First-principles data

Task: estimate the r2SCAN+rVV10 result for MoCl5 adsorbed on a full inhibitor layer of (dimethylamino)trimethylsilane (bound by SiMe3(NMe2) + H* → SiC3H9* + C2H7N; 2.8 per nm²) on amorphous SiO2 surface with an OH density of 4.1 nm⁻² (in-plane cell area 1.45 nm²) (remark: not checked against measurements; one patch of a glass that a learned potential made; the slab has a lower form).
Answer: molecular adsorption energy (negative if bound) -0.56 eV

Task: estimate the r2SCAN+rVV10 result for Mo(CO)6 adsorbed on a full inhibitor layer of (dimethylamino)dimethyl(octyl)silane (bound by SiMe2(nOct)(NMe2) + H* → SiC10H23* + C2H7N; 2.7 per nm²), less one molecule per cell, on amorphous Al2O3 surface with an OH density of 7.2 nm⁻² (in-plane cell area 1.11 nm²) (remark: not checked against measurements; one patch of a glass that a learned potential made; the slab has a lower form).
Answer: molecular adsorption energy (negative if bound) -0.57 eV

Q: What does r2SCAN+rVV10 give for trimethoxy(propyl)silane adsorbed on clean C54-TiSi2(001) surface (in-plane cell area 1.57 nm²) (remark: not checked against measurements; a lower, reacted state exists; includes a rearrangement of the surface; the slab has a lower form)?
A: The molecular adsorption energy (negative if bound) is -2.22 eV.

Q: What does r2SCAN+rVV10 give for Mo(CO)6 adsorbed on a full inhibitor layer of isopropanol (bound by iPrOH → C3H7O* + ½ H2; 4.0 per nm²) on bare (110) face of tungsten (in-plane cell area 1.48 nm²) (remark: not checked against measurements; it binds more strongly between the inhibitors)?
A: The molecular adsorption energy (negative if bound) is -0.46 eV.

Q: What does r2SCAN+rVV10 give for HfCl4 adsorbed on a full inhibitor layer of ethanol (bound by EtOH + OH* → C2H5O* + H2O; 5.9 per nm²) on amorphous HfO2 surface with an OH density of 6.7 nm⁻² (in-plane cell area 1.19 nm²) (remark: not checked against measurements; one patch of a glass that a learned potential made)?
A: The molecular adsorption energy (negative if bound) is -0.55 eV.

Task: estimate the r2SCAN+rVV10 result for tetrakis(dimethylamido)molybdenum adsorbed on a full inhibitor layer of bis(dimethylamino)dimethylsilane (bound by SiMe2(NMe2)2 → SiC6H17N2* + ½ H2; 2.0 per nm²), less one molecule per cell, on bare (110) face of molybdenum (in-plane cell area 1.54 nm²) (remark: not checked against measurements; the inhibitors move aside, over an unknown barrier).
Answer: molecular adsorption energy (negative if bound) -1.71 eV

Task: estimate the r2SCAN+rVV10 result for MoCl5 adsorbed on a full inhibitor layer of methanesulfonic acid (bound by MeSO3H + NH2* → CH3SO3* + NH3; 3.4 per nm²) on amorphous Si3N4 with surface densities of 4.3 NH2 and 4.3 NH per nm² (in-plane cell area 1.16 nm²) (remark: not checked against measurements; one patch of a glass that a learned potential made; the slab has a lower form).
Answer: molecular adsorption energy (negative if bound) -0.82 eV

Task: estimate the r2SCAN+rVV10 result for tricarbonyl(trimethylenemethane)ruthenium adsorbed on a full inhibitor layer of butanethiol (bound by BuSH → C4H9S* + ½ H2; 5.7 per nm²) on bare Ru(0001) (1.57 nm² cell) (remark: not checked against measurements).
Answer: molecular adsorption energy (negative if bound) -0.40 eV

Task: estimate the r2SCAN+rVV10 result for RuO4 adsorbed on a full inhibitor layer of trichloro(propyl)silane (bound by Si(nPr)Cl3 → SiC3H7Cl2* + Cl*; 2.0 per nm²) on bare (111) face of copper (in-plane cell area 1.48 nm²) (remark: not checked against measurements; it binds more strongly between the inhibitors).
Answer: molecular adsorption energy (negative if bound) -0.69 eV

Q: What does HSE06-D3(BJ)//r2SCAN+rVV10 give for (1-ethyl-1,4-cyclohexadiene)(ethylbenzene)ruthenium adsorbed on native oxide of tungsten, modeled as amorphous WO3 with 4.1 OH per nm² (in-plane cell area 1.46 nm²) (remark: not checked against measurements; an electron probably moves on adsorption; crowded by its periodic images; its electronic state is in doubt; may be too low, as electrons probably enter the slab's coarsely sampled conduction band; one patch of a glass that a learned potential made; the adsorbed molecule is an ion)?
A: The molecular adsorption energy (negative if bound) is -1.17 eV.

Q: What does HSE06-D3(BJ)//r2SCAN+rVV10 give for HfCl4 adsorbed on Si0.5Ge0.5(100)-(2×1), with one H on each dimer atom (1.22 nm² cell) (remark: not checked against measurements; one random arrangement of the alloy)?
A: The molecular adsorption energy (negative if bound) is -0.74 eV.

Task: estimate the rev-vdW-DF2//r2SCAN+rVV10 result for HfCl4 adsorbed on a full inhibitor layer of 3-hexyne (bound by hexyne → C6H9* + ½ H2; 2.8 per nm²) on clean TiN(100) (in-plane cell area 1.78 nm²) (remark: not checked against measurements; its electronic state is in doubt).
Answer: molecular adsorption energy (negative if bound) -0.35 eV